Simulation summary

According to PBE0-D3(BJ), the gas-phase reaction WCl2(NH2)4 → WCl(NH2)4 + Cl has a W-Cl bond length to the leaving ligand in the reactant of 2.405 Å, a total Wiberg-Mayer bond order to the leaving ligand of 0.65, a reciprocal of the compliance constant of the bond that breaks of 135 N/m, a Q_Bader(L), L = leaving ligand, reactant geometry of -0.62 e and a non-ZPE-corrected dissociation energy to fragments in their unrelaxed geometries of 394 kJ mol⁻¹. According to PBE0-D3(BJ), the gas-phase reaction WCl5(OiPr) → WCl4(OiPr) + Cl has a W-Cl bond length to the leaving ligand in the reactant of 2.327 Å, a total Wiberg-Mayer bond order to the leaving ligand of 0.82, a reciprocal of the compliance constant of the bond that breaks of 188 N/m, a Q_Bader(L), L = leaving ligand, reactant geometry of -0.50 e and a non-ZPE-corrected dissociation energy to fragments in their unrelaxed geometries of 324 kJ mol⁻¹. According to PBE0-D3(BJ), the gas-phase reaction WCl2(NMe2)4 → WCl(NMe2)4 + Cl has a W-Cl bond length to the leaving ligand in the reactant of 2.425 Å, a total Wiberg-Mayer bond order to the leaving ligand of 0.60, a reciprocal of the compliance constant of the bond that breaks of 130 N/m, a Q_Bader(L), L = leaving ligand, reactant geometry of -0.64 e and a non-ZPE-corrected dissociation energy to fragments in their unrelaxed geometries of 388 kJ mol⁻¹.